We ran r2SCAN meta-GGA on monoclinic ordered TbAgGa0.5Al1.5 (space group P2/m) (non-spin-polarized) and found that its E_form is -0.46 eV per atom.
We ran HSE06 hybrid DFT on triclinic NaErP2S6 (space group P-1) (remark: 4f levels left out) and found that its calculated minimum direct band gap is 3.62 eV and its calculated Eg^SOC is 3.57 eV.